First-principles data

1. amorphous InGaZnO4 of low density (4.75 g/cm³), Ga atom (bonded to 5 O at 1.85 to 2.00 Å), defect-free, quenched sample 1: r2SCAN with semicore states (remark: such values missed their lab check; a learned potential made the glass) ⁷¹Ga C_Q 19.2 MHz